{"formula": "CuZrBr6", "sg": "C2", "case": "neutral Zr vacancy, 32-atom cell, from the pure elements", "xc": "DFT-LDA", "remark": "doubtful: it includes the strain energy of another functional's geometry", "E_form [eV]": 8.7}
{"formula": "tetragonal ordered PtNiGe0.5Si0.5", "sg": "P4mm", "case": "neutral point defect Ge_Ni, 24-atom cell, from the pure elements", "xc": "r2SCAN meta-GGA", "E_form [eV]": 3.7}
{"formula": "cubic CuH3NCl", "sg": "I213", "case": "neutral point defect V_H, 48-atom cell, from the pure elements", "xc": "PET-OMat-S (machine-learned potential)", "E_form [eV]": 1.7}
{"formula": "Ca2ZnSn", "sg": "P4/mmm", "case": "neutral Ca interstitial, 32-atom cell, from the pure elements", "xc": "GGA-PBEsol", "E_form [eV]": 1.0}
{"formula": "triclinic ZnSr2GeN", "sg": "P-1", "case": "neutral point defect V_Ge, 30-atom cell, from the pure elements", "xc": "HSE06 hybrid DFT", "remark": "doubtful: it includes the strain energy of another functional's geometry", "E_form [eV]": -0.2}
{"formula": "trigonal Al5GaAs2Sb4", "sg": "P3m1", "case": "neutral point defect V_Ga, 48-atom cell, from the pure elements", "xc": "PET-OMat-S (machine-learned potential)", "E_form [eV]": 2.0}
{"formula": "orthorhombic Ru5Mo2W", "sg": "Fmm2", "case": "neutral point defect V_W, 32-atom cell, from the pure elements", "xc": "r2SCAN meta-GGA", "E_form [eV]": 3.1}
{"formula": "hexagonal SnNb3S6", "sg": "P6322", "case": "neutral point defect Nb_i, 40-atom cell, from the pure elements", "xc": "DFT-LDA", "remark": "doubtful: it includes the strain energy of another functional's geometry", "E_form [eV]": 0.8}
{"formula": "Ta3Ru4Cu", "sg": "Pmmm", "case": "neutral Cu-on-Ta antisite (8-fold site), 32-atom cell, from the pure elements", "xc": "r²SCAN+D3(BJ)-ATM", "remark": "doubtful: it includes the strain energy of another functional's geometry", "E_form [eV]": 1.1}
{"formula": "trigonal Al4CuAg2Ir", "sg": "P3m1", "case": "neutral point defect O_i, 32-atom cell, from the pure elements", "xc": "TM", "remark": "doubtful: it includes the strain energy of another functional's geometry", "E_form [eV]": -2.2}
{"formula": "trigonal In3Ag5", "sg": "P3m1", "case": "neutral point defect V_Ag (site 4 of 5), 32-atom cell, Ag-rich", "xc": "HSE06 hybrid DFT", "remark": "doubtful: it includes the strain energy of another functional's geometry", "E_form [eV]": 0.6}
{"formula": "triclinic RhIr5Hf6", "sg": "P-1", "case": "neutral point defect Hf_i, 24-atom cell, from the pure elements", "xc": "optB88-vdW", "remark": "doubtful: it includes the strain energy of another functional's geometry", "E_form [eV]": 5.7}
{"formula": "Cd2ZnSeTe2", "sg": "I-4m2", "case": "neutral Zn vacancy, 30-atom cell, from the pure elements", "xc": "MACE-MPA-0 (machine-learned potential)", "E_form [eV]": 1.4}
{"formula": "orthorhombic Ag3Ba5", "sg": "Fmmm", "case": "neutral point defect He_i, 32-atom cell, Ba-rich", "xc": "r2SCAN meta-GGA", "E_form [eV]": 0.7}
{"formula": "orthorhombic Si", "sg": "P2221", "case": "neutral point defect H_i, 72-atom cell, from the pure elements", "xc": "r2SCAN meta-GGA", "E_form [eV]": 1.5}
{"formula": "AuCu3-type YTl3", "sg": "Pm-3m", "case": "neutral Y-on-Tl antisite, 32-atom cell, Tl-rich", "xc": "r2SCAN meta-GGA", "E_form [eV]": 0.9}